Within PBEsol on r2SCAN+rVV10 geometries, Si-for-Al substitution at the (213̄0) 180° domain wall of wurtzite-structure AlN (an IDB* with a kink every 2½ cells, whose step moves those kinks, at +2% biaxial strain across the polar axis, charge +1, one defect per 82 Å² of wall) (remark: not checked against measurements; uncorrected for its images' field, which can attract the wall) is found to have an activation energy for the domain wall to step through the defect (easier direction) of 1.283 eV, a domain-wall step barrier through the defect, harder direction of 1.284 eV, an overall barrier to wall passage through the defect, lower-barrier direction of 1.314 eV and an overall energy barrier for the domain wall to pass the defect, harder direction of 1.369 eV.